formula; symmetry; case; method; remark; result
Rb₃As₂; C2/c, #15; Ca(Rb) defect (10-fold site), 1/18 substitution; r2SCAN; -; "length of lattice vector a 8.933 Å; unit cell dimension b 9.338 Å; length of lattice vector c 9.097 Å; average distance from the dopant site to its 10 nearest neighbors 3.530 Å; volume change per atom -2.121 %"
CaAg2In; P63/mmc; -; SOGGA; doubtful: it includes the strain energy of another functional's geometry; E_f -0.28 eV/atom
TaTi₂; -; (101̄1)-cut slab, thickness of about 9 Å, with substitution of the outermost Ti by Zr; SOGGA; -; D(E) averaged from about 0.2 eV below to about 0.2 eV above E_F 1.553 states/eV per atom
Al₄Cu₂Co; -; (100)-cut slab, film thickness ~12 Å, plane indexed on the ordered lattice; optB88-vdW; -; work function Φ 4.32 eV
RhSrPF; P4/nmm, #129; Ir(Rh) defect, 1/8 substitution; HSE06; doubtful; substitution energy 0.32 eV
OsBaTeO₆; P312, #149; neutral Neᵢ defect, 27 atoms per supercell; HSE06; doubtful; calculated largest eigenvalue gap in the neighborhood of the Fermi level 1.278 eV
Pt₃Rh₂; I4/mmm, #139; neutral Pt(Rh) defect, 45-atom supercell, Rh-rich conditions; PBEsol; -; ΔE_f 0.08 eV
TbRh2B2C; I4/mmm; (100) surface, 3.8 Å film; PBEsol+DMFT; 4f levels left out; calculated electronic band gap 0.00 eV
Mg2CdY3Au2Ag; Amm2; -; MACE-MPA-0 (machine-learned potential); -; "modulus of rigidity (Hill average) 24.06 GPa; Young's modulus (Voigt–Reuss–Hill average) 64.31 GPa; highest phonon frequency at q = 0 for the cell used in the calculation 230.7 1/cm; E_mix (ref. Mg₃Y₃Au₂Ag and Cd₃Y₃Au₂Ag, both P6̄2m) -8.391 meV/atom; Poisson's ratio ν_H in the Hill approximation 0.337; v_L (polycrystal) 3.644 km s⁻¹"
Mg₅SSe₄ (010); Immm, #71; film 10.8 angstroms in thickness; vdW-DF; doubtful: it includes the strain energy of another functional's geometry; surface energy 0.40 J/m2
MoWGe₂Si₂ (010); Amm2, #38; film 4.6 angstroms in thickness; r2SCAN+SOC; -; work function Φ 4.43 eV
caesium tribromide (CsBr₃); Pnma, #62; (010) surface plane, film 13.1 angstroms in thickness; HISS+SOC; -; VBM depth below vacuum 7.17 eV
MoHfO₅; Pm, #6; -; PBE0; -; calculated electronic band gap 2.85 eV
AuSnAs; C2; (100) surface, 10.0 Å film; LAK; -; work function Φ 4.90 eV
Ir₂TaTi; P4/mmm, #123; -; r2SCAN-L; -; "D(E) averaged from about 0.2 eV below to about 0.2 eV above E_F 0.525 states/eV per atom; ⟨v_F⟩ 4.206 10⁵ m/s"
Ni₂Ta₃; I4/mmm, #139; neutral V(Ta) defect (13-fold site), 25 atoms per supercell; r2SCAN; -; "average outward displacement of the defect's nearest neighbors -0.086 Å; displacement d_max of the most displaced host atom 0.246 Å"